Zr4Mo2CN (P-3m1) | PBE | enthalpy of formation -0.44 eV per atom
YTaO4 (Pmn21) | r2SCAN (remark: doubtful: the result may have an error that comes from the set-up or the analysis) | electron effective mass m* 0.81 m_e
Sr4Fe3Au6In13 (P-6m2) | PBE | a-axis lattice constant 12.87 Å | unit-cell parameter c 4.372 Å
BAlAsSb (Pmm2) | PBEsol | lowest optical phonon frequency at Γ (imaginary shown as negative) 65.80 cm-1